Q: What does r²SCAN give for an O atom (bonded to 2 In, 1 Ga and 1 Zn; 2.89 Å from the defect) at interstitial H (charge -1; as H on metal; nearest metals Zn at 1.7 Å, In at 1.9 Å, Zn at 2.6 Å, Ga at 2.8 Å and Ga at 3.0 Å) in amorphous InGaZnO4 quenched at 270 K/ps (remark: such values missed their lab check; a learned potential made the glass; usually not the lowest form at this charge; the sign means little, as η is near 1)?
A: The quadrupole coupling C_Q of ¹⁷O is -2.86 MHz and the field-gradient asymmetry η is 0.96.